Compound; Symmetry; System; Method; Distance from Be to N (the nearest N) [Å]; Stretching force constant between Be and N (the nearest N) [eV/Å²]; Distance from Be to N (the 2nd to 4th nearest N) [Å]; Stretching force constant between Be and N (the 2nd to 4th nearest N) [eV/Å²]
wurtzite GaN; P63mc; Be on Ga's site, charge -1; HSE06; 1.83; 1.4; 1.84; 1.1